compound, symmetry, case, method, remark, result
monoclinic hafnium(IV) oxide, -, "complex of a Nb-on-Hf substitution and a native O interstitial, charge -2, spin 1/2, about C1 symmetry, nucleus: O with 1 Nb at 2.03 Å, 3 Hf at 2.11 to 2.82 Å and 1 O at 2.31 Å, 2.03 Å from the atom with the most spin", PBEsol on HSE06 geometries, -, isotropic hyperfine interaction with the oxygen-17 nucleus 1.02 MHz; A_dip(¹⁷O) (A∥ = A_iso + 2A_dip) -4.05 MHz; ¹⁷O nuclear quadrupole coupling e²Qq/h -1.91 MHz; site spin magnetisation (Voronoi-cell integration) 0.027 electrons
amorphous InGaZnO4 with a surface OH density of 6.9 nm⁻², -, "band of the rock of CH3 bonded to C (mixed with the C-C stretch of CH3 bonded to C; the 3rd highest in wavenumber of 3 such; 2 modes per cell) at the reacting site before the step O-SiH2(NHtBu)* + H2O → O-SiH2(OH)* + tBuNH2 (earlier: SiH2(NHtBu)2 binds at O-H and loses NHtBu as tBuNH2), lateral cell size 1.2 nm²", rev-vdW-DF2, "such values missed their lab check in r2SCAN+rVV10; one small patch, and a learned potential made the glass", mean harmonic wavenumber weighted by IR intensity 913 cm^-1
Rh(C2H4)2(acac) adsorbed on Rh(111) precovered with 10.2 H per nm², -, "1.57 nm² cell, acac: acetylacetonate", r²SCAN+rVV10//rev-vdW-DF2, the same calculation in rev-vdW-DF2 missed its lab check on clean surfaces; it may split as it lands; the slab's lower magnetic state isn't used, change in E_ads with respect to the pristine surface (positive = less strongly bound) 0.37 eV
amorphous In2O3, -, "O atom (neighbours In at 2.09 Å (which has 4 O), In at 2.22 Å (6 O), In at 2.24 Å (6 O), In at 2.45 Å (6 O)), defect-free, quenched sample 7, 1 eV broadening, energy scale calibrated to ZnO's measured peak", r²SCAN with a full core hole, not checked against measurements; a learned potential made the glass, peak absorption cross section at the oxygen K edge (1st peak out of 2) 1.18 Mb; O K-edge XAS intensity at the top of peak 2 of 2 (as a cross section) 0.58 Mb
Co(0001) (clean), -, "band of the C-C stretch of CH bonded to two C (mixed with the bend of CH bonded to two C; bend of CH bonded to two C and two Co; the 3rd highest in wavenumber of 4 such; one mode per cell) at the reacting site after the step aniline → NHPh* + H* (aniline dissociates at a bond to H), lateral cell size 0.8 nm²", rev-vdW-DF2, the product may have lower forms, average length of the bonds undergoing the stretching vibration 1.437 angstrom
"HF-modified α-quartz SiO2(0001) (initially bare, siloxane-bridged, 0.7 HF/nm²)", -, "recoil ejection of SiF from the surface, recoil group: whole SiF, direction: outward normal, Si-O bonds to surface: 3, depth of group's Si below highest atom: 1.52 Å, cell: 1.44 nm², temperature: 0 K", PBEsol on r²SCAN geometries, not checked against measurements, energy cost of removing a neutral SiF group with both fragment and surface held rigid 16.14 eV
a-InGaZnO (In:Ga:Zn = 2:1:2), -, "In atom (with a share of the trapped electrons; neighbours O at 2.08, 2.15, 2.32, 2.33 and 2.47 Å; nearest metal In at 3.04 Å; 1.84 Å from the defect) at an O vacancy with one H 2.3 Å away (charge -1; as H on metal; the missing O was bonded to 2 In and 1 Zn; the metals nearest to the vacant site are In at 1.6 Å, In at 1.8 Å, Zn at 2.3 Å, Zn at 2.8 Å and Zn at 3.3 Å)", r²SCAN, "such values missed their lab check, which had only other elements; a learned potential made the glass; metals trap two of the electrons, and in HSE06 such forms are almost never as stable as charge +1", quadrupole coupling constant C_Q of ¹¹⁵In -282 MHz; asymmetry η_Q of the quadrupole coupling tensor 0.49
Si2N2O, Cmc21, "vanadium (V, which isn't a vacancy) on Si's site, charge 0, spin 1/2, about C1 symmetry, nucleus: N with 2 Si at 1.71 to 1.72 Å and 1 V at 1.84 Å, 1.84 Å from the atom with the most spin", r²SCAN on HSE06 geometries, "the sign means little, as η is near 1", ¹⁴N nuclear quadrupole coupling constant 0.61 MHz
diamond (carbon), -, "complex of a substitutional Al dopant and a substitutional Be dopant, most stable geometry for each charge state", r²SCAN, -, "lowest principal value of the elastic dipole tensor for q = -1, E_F = E_VBM (positive = expansive) 7.0 eV; elastic dipole tensor, middle principal component, q = -1, E_F at VBM, positive if the defect expands the lattice 39.1 eV; highest principal component of the elastic dipole tensor, P_max (charge state -1, Fermi level at the valence band maximum, positive for expansion of the host) 39.1 eV"
Ag diffusion along the coincidence interface of Cu(111) with Ru(0001), -, "matched at 13:12 surface cells, rotated by 16.1°, Ru strained by -2.7% and -2.7%", GGA-PBEsol, the same calculation in r2SCAN missed its lab check; an idealized interface, "relative energy of substitutional Ag, referenced to the most stable Ag state there 0.00 eV; energy of the Ag_Cu–v_Cu pair above the most favourable Ag configuration there 0.81 eV"
InAl3P4, "P-43m, No. 215", "Cd-on-Al substitution, alloy with an ordered atomic arrangement", DD-RSH-CAM, this method missed its lab check, highest thermodynamically stable charge state 1 e; lowest thermodynamically stable charge state -1 e
"(2×2)-O/Ru(0001), 0.25 ML in hcp hollow sites", -, "band of the bend of CH bonded to two C and Ru (mixed with the C-C stretch of CH bonded to two C and Ru; the 2nd highest in wavenumber of 7 such; 2 modes per cell) at the reacting site after the step RuCp2 → Ru(C5H5)* + C5H5*, lateral cell size 1.0 nm²", r²SCAN+rVV10, the product may have lower forms, contribution of the assigned motion to the band 55 %
Mo(110)/a-Al2O3/Mo(110) stack with 6.2 extra O atoms per nm², -, "Si on Mo's site (0.3 Å into the electrode from the electrode's outer plane; nearest its centre are Si at 0.0 Å, Mo at 2.5 Å and Mo at 2.6 Å) in a stack", PBEsol on r²SCAN geometries, "atoms' shifts narrowly missed their lab check; one small model of the interface; the stack has a lower, rebuilt form", defect-induced initial-state Mo 3d CLS of a single atom at 3.4 Å from the centre of the defect -0.04 eV; defect-induced initial-state O 1s CLS of a single atom at 3.7 Å from the centre of the defect -0.25 eV; defect-induced initial-state O 1s CLS of a single atom at 3.9 Å from the centre of the defect 0.05 eV; defect-induced initial-state Al 2p CLS of a single atom at 3.9 Å from the centre of the defect -0.32 eV
4H-SiC(0001) surface with 1 ML OH (one per outermost Si atom), -, "ordered monolayer of the aminosilane C11H19NSi (O-H* + R-SiMe2(NMe2) → O-SiMe2R* + HNMe2, R = benzyl), 2.04 × 10¹⁴ molecules/cm², 1 per cell", optB88-vdW on rev-vdW-DF2 geometries, not checked against measurements; on the hexagonally stacked one of this polytype's two terraces, "ΔE_rxn per molecule (vs uncoated surface + gas, negative if favourable) -0.79 eV"
alpha-aluminum(III) oxide, -, "W-on-Al substitution, spin state with total moment 0 μB for defect charge -3 and 1 μB for defect charge -4", r²SCAN, one charge is never the lowest (negative U); a lower electronic state was found; an unsure charge correction; a lower state was found; such values missed their lab check, "ΔE_rel at q = -3, initial geometry q = -4 1.79 eV"
wet-etch reaction in which aqueous F⁻ breaks the Si-Si bond of silicon modeled as a Si(SiH3)F2-SiH3 cluster, -, "A-type (associative) path, +1 explicit H2O, 1 M etchant", DLPNO-CCSD(T)/CBS//B3LYP-D4 plus ωB97M-V/SMD solvation, "this method missed its lab check; with so few waters the separated reactants lie too high, so the etchant seems too reactive", "G_rel of the reactant complex (RC) at 25 °C, with the infinitely separated reactants set to zero 28.5 kJ/mol; ΔG of the first intermediate (adduct) vs. separated reactants at 25 °C -51.3 kJ/mol; second-intermediate free energy referenced to the free reactants (bond broken, entering group bonded to the centre, 25 °C) 7.0 kJ/mol; ΔG(separated reactants → product complex) at 25 °C -161.8 kJ/mol"
"CH3CHCH2(ads) → CH3CHCH(ads) + H(ads) on CoSi2(111) (Si termination, Si precoverage 16.1 nm⁻²)", -, simulation cell of 1.12 nm² in the surface plane, r²SCAN+rVV10//rev-vdW-DF2, not checked against measurements, ΔE of reaction with adsorbates at infinite separation 0.33 eV
zinc-blende InP, F-43m, "C on P's site next to P on In's site, charge +1, C3v symmetry, local vibrational mode: the 2nd highest of 8 found about its light atoms, 2-fold degenerate", r²SCAN, further local modes may be missing, kinetic energy distribution (KED) fraction for the C atom in the defect 0.82; kinetic energy distribution (KED) fraction for the P atom in the defect 0.14
the aqueous cleavage of the Si-N bond of SiF3-NHSiH3 (a cluster model of silicon nitride) by H3PO4, -, "6 further explicit waters, etchant at 1 mol/L, associative path", ωB97M-V/C-PCM//B3LYP-D4, this method missed its lab check; ωB97M-V's Si-N barriers are far below those from measured etch rates, Gibbs free energy of activation ΔG‡ at 25 °C for the greatest climb from the reactants or any previously reached minimum 52.5 kJ/mol; base-10 logarithm of the per-bond Eyring rate in s⁻¹ at 25 °C and an etchant concentration of 1 mol L⁻¹ 3.6
elementary step CO2* → CO* + O* on CO-precovered Ir(211) (7.3 CO/nm²), -, simulation cell of 1.09 nm² in the surface plane, optB88-vdW//rev-vdW-DF2, "not checked against measurements; the layer rearranges into a lower form than its reference; the layer rearranges into a higher form than its reference, and a lower one may exist; the layer has a lower arrangement that the search missed", ΔE of reaction with adsorbates at infinite separation -0.79 eV
"freestanding ZrO2 membrane with (001) faces and 2 cation layers, derived from the polar oIII polymorph (Pca2_1)", -, "polar axis [001], (1×2) surface cell of 53 Å², 1 O²⁻ per cell transferred from the P− to the P+ surface, signs refer to the as-cut polarization", r²SCAN+rVV10, "not checked against measurements; the film left that phase as it relaxed, and what it became depends on the search", "relaxation of the metal-layer spacing d_1,2 compared with the bulk crystal (first layer on the positive side of the polarization) -10.3 %"
Ti(N(CH3)2)2Cl2 adsorbed on Si-terminated C54-TiSi2(111) precovered with 5.1 I per nm², -, simulation cell of 1.36 nm² in the surface plane, rev-vdW-DF2, -, maximum Ti–N bond distance in the adsorbate 1.88 angstrom; maximum C–N bond distance in the adsorbate 1.46 angstrom; maximum Ti–Cl bond distance in the adsorbate 2.28 angstrom
non-crystalline In-Ga oxide of metal composition In:Ga = 1:1, -, "O atom (bonded to 2 In and 2 Ga at 1.88 to 2.36 Å), defect-free quenched configuration #6", r²SCAN with semicore states, such values missed their lab check; a learned potential made the glass, ¹⁷O C_Q 2.94 MHz
clean (0001) surface of β-Si3N4, -, "reacted H2O2 (split into 2 × OH (on Si)), areal coverage of 0.67 per square nanometer", r²SCAN on r²SCAN+rVV10 geometries, "the surface is metastable, as it has a lower form; other products may be lower", ΔVL on adsorption with respect to the adsorbate-free substrate 0.40 eV